| crystal | space group | case | method | lattice parameter a [Å] | b [Å] | unit-cell parameter c [Å] | ⟨d⟩ from the doped site to its 2 NNs [Å] | ΔV/V (per-atom volumes) [%] |
|---|---|---|---|---|---|---|---|---|
| antimony selenide iodide | Pnma, orthorhombic | Te$_\text{I}$, dopant: Te, 8.33% | r2SCAN+D3(BJ) | 8.846 | 4.145 | 10.48 | 2.961 | -0.186 |